Computed values

monoclinic Al₂O₃ (100) on top of fcc Ag (100) / r2SCAN+rVV10 (remark: this method missed its lab check) / electronic permittivity of the film along the normal: 3.02
cubic GaP (110) on top of cubic RuSi (110) / r2SCAN+rVV10 / work of separation: 1.88 J/m² / shortest distance across: 2.28 Å / interface dipole: -0.77 eV
NbZn3 on 6H-SiC(000-1) / r2SCAN meta-GGA / interface energy: 1.69 J/m²
P4/nmm Ba2OTe(001) on R3m GeTe(11-20) / r2SCAN+rVV10 / work of separation: 0.40 J/m² / shortest distance across: 3.00 Å / interface dipole: -1.04 eV
tetragonal CuInS₂ (101)/tetragonal CuAlSe₂ (101) interface, fit 3 / r2SCAN+rVV10 with dielectric-dependent hybrid r2SCAN band edges (remark: this method missed its lab check) / valence offset (film less substrate): 0.46 eV / conduction offset (film less substrate): -0.94 eV
crystalline Ta₃HfC₄/a-Al₂O₃ interface, with 7 interfacial O atoms per nm² / r2SCAN meta-GGA (remark: a learned potential made the glass) / work function of the parted electrode: 4.896 eV
NbPd₃ contact to InGaP₂ (001) / r2SCAN meta-GGA / interface energy: 0.33 J/m²
ZnS0.3125Se0.6875/AlAs0.6875P0.0625Sb0.25 on GaAs(110) / HSE06+SOC (remark: this method failed a lab check: barrier for electrons) / electron barrier from the first layer into the second: 0.075 eV
Ti on GaN(000-1) / r2SCAN meta-GGA / interface energy: -5.62 J/m²
cubic HfW₂ (110)/cubic Bi₄Si₃O₁₂ (110) interface / r2SCAN+rVV10 with HSE06 band edges (remark: this method failed a lab check: a barrier's change between two metals on one substrate) / hole barrier: 2.92 eV
Cu₃Au (111) coating on wolframite-type MgWO₄ (010) / r2SCAN+rVV10 with HSE06 band edges / electron barrier: 1.06 eV
CoAl (110) coating on N-terminated TaN (0001) (tungsten carbide type) / r2SCAN+rVV10 / work of separation: 4.22 J/m² / work of adhesion (at most twice the metal's surface energy): 4.22 J/m² / contact angle: 55 degrees / spacing: 1.32 Å